Calculated properties

1. SrCu2In3 in P6/mmm: DFT-r2SCAN Cu quadrupolar coupling magnitude 2.71 MHz, position of the highest-frequency peak in the copper NQR spectrum 1.36 MHz, principal component of the electric field gradient at the indium site -7.61 ×10²¹ V/m², In quadrupolar asymmetry parameter ηQ 0.14, In quadrupolar coupling magnitude 142 MHz, position of the highest-frequency peak in the indium NQR spectrum 23.6 MHz
2. copper gallium germanide Cu₅GaGe in Cmcm, No. 63: DFT-r2SCAN Ge quadrupolar coupling magnitude 24.6 MHz, position of the highest-frequency peak in the germanium NQR spectrum 4.05 MHz
3. sodium beryllium gallium fluoride NaBe₂GaF₈ in C2/m, No. 12: DFT-r2SCAN Be quadrupolar coupling magnitude 0.617 MHz, position of the highest-frequency peak in the beryllium NQR spectrum 0.309 MHz, principal component of the electric field gradient at the gallium site -2.28 ×10²¹ V/m², Ga quadrupolar asymmetry parameter ηQ 0.00, Ga quadrupolar coupling magnitude 9.42 MHz, position of the highest-frequency peak in the gallium NQR spectrum 4.71 MHz
4. calcium ruthenium antimonide Ca₆RuSb₂ in P-62m, No. 189: r2SCAN+rVV10 Sb quadrupolar coupling magnitude 36.7 MHz, position of the highest-frequency peak in the antimony NQR spectrum 11.0 MHz